molybdenum phosphide (MoP) (P-6m2), dissolved Cd, rich limits set by the pure elements or spontaneous vacancies, ignoring other compounds
functional: r2SCAN
remark: this method missed its lab check
Mo-rich equilibrium activation enthalpy of diffusion via V_P, with its most stable site as the zero of energy: 3.58 eV
equilibrium Ea for P-vacancy-assisted diffusion from the ground-state site, P-rich: 6.74 eV